rev-vdW-DF2 run on Ni(dmap)2 adsorbed on Al/Ni-terminated NiAl(110) precovered with 12.2 Al per nm², 1.64 nm² cell, dmap: 1-dimethylamino-2-propoxide (remark: this method missed its lab check on clean surfaces) finished: adsorption energy (negative if bound) = -1.81 eV, change in adsorption energy from the clean surface (positive if weaker) = 0.22 eV
r²SCAN+rVV10 run on Hf(MeCp)2Me(OMe) adsorbed on bare W(110), coverage 0.67 per nm², intact (remark: this method missed its lab check; partly dissociated, with a bond stretched by over 18%; at best metastable, as a reacted form is lower in r2SCAN+rVV10) finished: adsorption energy (negative if bound) = -2.54 eV
r²SCAN+rVV10//rev-vdW-DF2 run on N2H4 adsorbed on the Ru(0001) surface with 2.5 preadsorbed acetylacetonate ligands per nm², 1.59 nm² cell, acac: acetylacetonate (remark: the same calculation in rev-vdW-DF2 missed its lab check on clean surfaces) finished: adsorption energy (negative if bound) = -2.40 eV
r²SCAN+rVV10 in VASP run on hexafluoroacetylacetone (enol) adsorbed on bare TiN(100), coverage 0.86 per nm², intact (remark: this method missed its lab check; at best metastable, as a reacted form is lower in r2SCAN+rVV10) finished: adsorption energy (negative if bound) = -3.38 eV